LiGaSi2O6 [Aea2, #41], temperature: 1200 by PET-MAD, by heating in classical dynamics -> onset temperature of the first change in average crystal symmetry in MD heating runs using a universal machine-learning potential 188 K
SrSc2ThO6 [Pmc21, #26], temperature: 2400 by PET-MAD, by heating in classical dynamics -> onset temperature of the first change in average crystal symmetry in MD heating runs using a universal machine-learning potential 1875 K
Mn2CrF6 [P21, #4], temperature: 800 by PET-OMat, by heating in classical dynamics -> onset temperature of the first change in average crystal symmetry in MD heating runs using a universal machine-learning potential 650 K
Sr2CeZrO6 [P21/c, #14], temperature: 2400 by PET-OMat, by heating in classical dynamics -> onset temperature of the first change in average crystal symmetry in MD heating runs using a universal machine-learning potential 1125 K
Li5Mn4O10 [P1, #1], temperature: 1600 by PET-OMat, by heating in classical dynamics -> onset temperature of the first change in average crystal symmetry in MD heating runs using a universal machine-learning potential 1250 K
Na7Mn2Cl9F2 [C2/m], temperature: 800 by PET-OMat, by heating in classical dynamics -> onset temperature of the first change in average crystal symmetry in MD heating runs using a universal machine-learning potential 275 K